Calculated properties

Lu2CdS4 (Fd-3m) by r2SCAN -> shear modulus 26 GPa, Young's modulus 70 GPa
(3 1 -1) monoclinic Ga<sub>4</sub>O<sub>7</sub>Sr surface (C2/c) by r2SCAN -> surface energy 1.1 J/m²
(1 2 0) perovskite CdO<sub>3</sub>V surface by r2SCAN -> adsorption energy of H by r2SCAN -0.59 eV
RaPd2P4 (I4/mmm) by r2SCAN -> theoretical band gap 0.0 eV